[DFT (r2SCAN)] tetragonal Fe8Al (I4/mmm, no. 139), (211) surface plane: surface formation energy = 2.48 J/m2
[DFT (r2SCAN)] cubic Ti6Fe7Al16 (Fm-3m, no. 225), (100) surface plane: surface formation energy = 1.94 J/m2
[DFT (r2SCAN)] Pd5Au2Sn (I4/mmm), (114) surface: surface formation energy = 1.27 J/m2
[DFT (r2SCAN)] cubic SnS2 (Fd-3m, no. 227), (311) surface plane: surface formation energy = 0.41 J/m2
[DFT (r2SCAN)] tetragonal Cr2Ga (I4/mmm, no. 139), (103) surface plane: surface formation energy = 1.82 J/m2
[DFT (r2SCAN)] tetragonal Ti2Cu3 (I4/mmm, no. 139), (001) surface plane: surface formation energy = 1.99 J/m2
[r²SCAN+rVV10] AgCu2SbTe4 (I-42m), (110) surface: surface formation energy = 0.40 J/m2
[r²SCAN+rVV10] orthorhombic AgInTeSe (I2_12_12_1, no. 24), (102) surface plane: surface formation energy = 0.43 J/m2